Computed values

DFT (PBEsol) run on Mo (Im-3m), silver replacing molybdenum at the pure screw (1/2)⟨111⟩ dislocation, Burgers vector b = 1/2⟨111⟩, ξ = ⟨111⟩, linear defect density of 1 per 8.1 Å finished: bulk value of the shortest Ag bond length = 2.76 Å, Lowdin charge of Ag, bulk = 0.55 e
r2SCAN + Boltzmann transport with a constant relaxation time run on K4P3 (Cmcm), r2SCAN structure, axes a < b < c (remark: this method missed its lab check on Hall coefficients for a constant mean free path; without dispersion, so weakly bound layers or chains may lie too far apart; a component's sign depends on the scattering that is assumed; so anisotropic that a polycrystal's value can lie far from the mean; numerically unsure, as it hardly conducts in one direction) finished: ordinary Hall coefficient R0 at 295 K in a weak field parallel to a (negative for electron-like carriers) = 108 ×10⁻¹⁰ m³/C, weak-field ordinary Hall coefficient at 295 K with the magnetic field along the b axis = -23.9 ×10⁻¹⁰ m³/C, low-field ordinary Hall coeff. (295 K, B ∥ c, n-type negative) = 5.16 ×10⁻¹⁰ m³/C, ordinary Hall effect (OHE) coefficient averaged over orientations at 295 K (weak field, negative for electrons) = 29.8 ×10⁻¹⁰ m³/C
r2SCAN+rVV10 run on single Co adatom on chlorinated monoclinic HfO2(-111), with 2.3 terminal Cl and 6.9 bridging Cl per nm², including reactions with the surface (remark: this method missed its lab check; it reacts with the surface, and a lower structure may well be missing) finished: E_bind vs. free atom (> 0 if bound) = 2.47 eV
hybrid DFT (HSE06) run on substitutional N at the O site in a-InGaZnO with In:Ga:Zn = 2:1:2, oxygen site, original nearest neighbors: Zn 1.96 Å, In 2.10 Å, In 2.18 Å, In 2.33 Å (remark: a learned potential made the glass; not checked against measurements, and a related check on crystals missed; a single hole may be bound too weakly; one site in one model; may include the glass's own relaxation) finished: charge-state transition level (0/-1) under the CBM = 0.52 eV, charge-state transition level (0/-1) referenced to the VBM = 1.88 eV
r2SCAN+rVV10 run on bare α-Al2O3(0001), band of the Al-O stretch of O bonded to two Al and Hf (mixed with the skeletal bend at Al bonded to six O; one mode per cell) at the reacting site after the step HfCl4 → HfCl3* + Cl*, 1.4 nm² cell (remark: such values missed their lab check in r2SCAN+rVV10; the product may have lower forms; less sure, as it couples to atoms that were held) finished: harmonic vibrational frequency = 738 cm⁻¹
rev-vdW-DF2 + harmonic transition-state theory run on inward migration of atomic carbon at the (100) surface of palladium, carbon at 1.6 atoms per nm², moving from its lowest energy minimum at depths up to 2.15 Å to its lowest at depths of 2.15 to 4.3 Å finished: log₁₀(k/s⁻¹) at 200 °C = -0.9, log₁₀(k/s⁻¹) at 300 °C = 1.5, log₁₀(k/s⁻¹) at 400 °C = 3.2
r2SCAN+rVV10 run on hydrogenated a-SiCN containing 21 atom % H (Si46N32C26H28 supercell), reaction Si-H + H2O → Si-OH + H2 of one molecule with one Si-H bond, one typical site, r(Si–H) = 1.46 Å, CN of attacked Si = 1 H + 3 N, CN of leaving H = 1 Si (remark: this method missed its lab check on reaction energies; the glass is a bond-switching model; this glass's gap and easiest reactions may be those of defects) finished: net reaction energy (zero at infinitely separated molecule and glass, byproduct evolved as free gas, exothermic negative) = -0.83 eV
rev-vdW-DF2//r2SCAN+rVV10 run on NO adsorbate on Si(111) with a complete Si–CH3 termination layer, coverage 0.87 per nm², reacted: split into N (on Si) and O (on Si), 1 N-O bond opened (remark: not checked against measurements; other products may be lower) finished: adsorption energy with surface reaction, referenced to the gas-phase molecule (exothermic negative) = -3.91 eV
LAK on r2SCAN geometries run on a-In-Zn-O (cation ratio In:Zn = 2:1), O atom (bonded to 3 In and 1 Zn; 3.03 Å from the defect) (the lower in coupling of 2 such) at interstitial H (charge -1; as H on metal; nearest metals Zn at 1.7 Å, In at 1.8 Å, Zn at 3.0 Å, In at 3.2 Å and In at 3.3 Å) (remark: such values missed their lab check; a learned potential made the glass; usually not the lowest form at this charge) finished: nuclear quadrupole coupling constant C_Q of ¹⁷O = 2.56 MHz
HSE06 on r2SCAN+rVV10 geometries run on wurtzite GaN doped with 4.17% B on the cation sites, fully relaxed, one Ga46B2N48 SQS, lowest unconstrained polarization switching pathway found for 48 f.u. finished: computed bandgap (at the transition state) = 3.21 eV
rev-vdW-DF2 on r2SCAN+rVV10 geometries run on single Sc atom on a pristine graphene monolayer without a substrate (remark: not checked against measurements; assumes that the spin changes freely) finished: Eb for penetration through the sheet, from the landing site = 7.10 eV
HSE06 (relaxed in HSE06) run on substitutional F at the O site in a-InGaZnO with In:Ga:Zn = 5:1:6, O site originally coordinated by two Zn (1.90, 1.93 Å) and one In (2.09 Å), Fermi level at the CBM, referenced to ½F2 and ½O2 (remark: a learned potential made the glass; not checked against measurements; one site in one model; the ion has left its site, so it's more like an interstitial near a neutral vacancy; includes a lasting rearrangement of the glass) finished: E^f (q = -1) = 0.47 eV
DFT (r2SCAN) run on quartz-type GeO2, N on the O site (N_O), global-minimum configuration found for each charge state (remark: the supercell may bias an open shell's anisotropy; not checked against measurements) finished: lowest eigenvalue of the elastic dipole tensor in charge state 0 (positive for lattice expansion) = -0.7 eV, intermediate principal elastic dipole component, charge 0 (sign convention: positive = expansive) = 0.1 eV, largest eigenvalue of the defect force-dipole tensor at charge 0 (positive when the defect expands the lattice) = 1.8 eV
HISS run on interstitial H atom near the interface of a Si4O5N2 layer on Si(001), d = 1.9 Å from interface 2 into a-Si4O5N2, bonding: 1 N (q = +1), 1 Si (q = -1) (remark: one site in one model; a metastable level in HSE06; its depth differs with its charge; the same calculation in HSE06 missed its lab check) finished: 0/-1 trap level above the silicon valence band edge = 1.12 eV
DFT (r2SCAN) run on a-InGaZnO4, Zn atom (bonded to 4 O; 3.07 Å from the defect) at an O vacancy holding one H (charge -1; as H on metal; the missing O was bonded to 2 In and 2 Zn; nearest metals Zn at 1.6 Å, Zn at 2.2 Å, In at 2.3 Å, In at 2.6 Å and Zn at 3.1 Å) (remark: not checked against measurements; a learned potential made the glass; it may ionize in a larger cell; metals trap two of the electrons, and in HSE06 such forms are almost never as stable as charge +1; includes a lasting rearrangement of the glass; without the cell's charged background, about 0.2 eV higher per unit of positive charge; with the core hole its sign may differ) finished: Zn 1s binding energy shift without final-state effects, relative to the Zn average in the defect-free film = 0.32 eV, Zn 1s binding energy shift without final-state effects, relative to the same atom in the absence of the defect = 0.16 eV
DFT (PBEsol) run on diffusion of the Si vacancy along the (111) twin boundary in MnP-type NiSi (remark: not checked against measurements) finished: E_seg relative to the same defect in bulk NiSi (negative = bound) = -0.55 eV
r2SCAN+rVV10//rev-vdW-DF2 run on the reaction CH3CNCH* → CH3CNC* + H* on Ni-terminated δ-Ni2Si(100) (axes b < a < c) (remark: the same calculation in rev-vdW-DF2 missed its lab check) finished: activation barrier relative to the adsorbed reactant = 0.59 eV
transition-state theory on PBEsol with r2SCAN+rVV10's prefactor run on single Ir adatom at a B-type step on Ir(111) with 50% Ge in the edge row, at every other site (remark: the same calculation in r2SCAN+rVV10 missed its lab check on barriers; the adatom is metastable, as it's lower once it enters or rearranges the surface; the added element's arrangement is assumed; the prefactor is assumed, and may be tenfold off; only a scale, as the barrier is under 3 kT) finished: interlayer mass-transport rate per path, exchange mechanism, downward, at 250 °C = 1.4e+11 s⁻¹, interlayer mass-transport rate per path, exchange mechanism, downward, at 400 °C = 2.6e+11 s⁻¹
PBE0-D3(BJ)/SMD//B3LYP-D4 run on Si–Si oxidation by HO2⁻(aq) in silicon modeled as the SiH2(OH)-Si(OH)3 cluster, with 3 extra water molecules treated explicitly, 1 mol L⁻¹ etchant, oxidation via a multistep mechanism (remark: this method missed its lab check; the change with temperature is unreliable) finished: log10 k (Eyring, per bond, k in s⁻¹, 80 °C, 1 M etchant) = 7.5
r2SCAN-D4/SMD//B3LYP-D4 run on aqueous oxidation of the Si-As bond of Si(OH)3-AsH2 (a cluster model of arsenic-doped silicon) by peracetic acid, with 3 extra water molecules treated explicitly, 1 mol L⁻¹ etchant, oxidation via a multistep mechanism (remark: this method missed its lab check; the change with temperature is unreliable; B3LYP-D4 and ωB97M-V disagree, so the saddle may be misplaced) finished: log10 k (Eyring, per bond, k in s⁻¹, 80 °C, 1 M etchant) = 5.4
a mean-field microkinetic model on optB88-vdW//rev-vdW-DF2 (worse than guessing on published processes) run on thermal ALD of IrAl on Al/Ir-terminated IrAl(110) from Ir(Me-amd)(CO)2, then AlH(CH3)2, doses: 10 Pa for 2 s then 100 Pa for 10 s, with 5 s purges, Me-amd: N,N'-dimethylacetamidinate (remark: this model missed its lab check; growth from the precursor alone may be false; the precursor already loosens a ligand as it lands; the model has no sink for the precursor's carbon, so any that stays limits growth; unlimited, CVD-like growth from an endless supply of gas, off the film's composition, with solid C favoured) finished: net growth per cycle of aluminum at a deposition temperature of 200 °C = 0.00 atoms/nm², net growth per cycle of iridium at a deposition temperature of 200 °C = 20 atoms/nm², net growth per cycle of aluminum at a deposition temperature of 300 °C = 1.6 atoms/nm², net growth per cycle of iridium at a deposition temperature of 300 °C = 160 atoms/nm²
transition-state theory on rev-vdW-DF2//r2SCAN+rVV10 run on hydroxylated m-ZrO2(-111) surface (4.5 bridging OH/nm²), tetrakis(dimethylamido)hafnium adsorbed, 10 Pa gas pressure, 1.33 nm² cell (remark: not checked against measurements; includes a rearrangement of the surface) finished: log10 of the fractional coverage of physisorbed or chemisorbed intact molecules in equilibrium with the gas at 250 °C, not counting reactions = -0.3
ωB97X-D3(BJ) run on gaseous W(O)Me2⁺, doublet, cation of: dimethyloxotungsten finished: W Hirshfeld charge = 0.98 e, O Hirshfeld charge = -0.18 e, Hirshfeld charge q(CH3) of each methyl ligand = 0.10 e, Hirshfeld spin density on W = 0.97, Hirshfeld spin density on O = -0.02, Hirshfeld spin density on each methyl ligand = 0.02
r2SCAN+rVV10//rev-vdW-DF2 run on the reaction SiH* → H* + Si* on Si-terminated NiSi2(111) (remark: the same calculation in rev-vdW-DF2 missed its lab check; no saddle, and the path may rise further) finished: maximum energy along the proposed reaction path, relative to the adsorbed reactant = 0.19 eV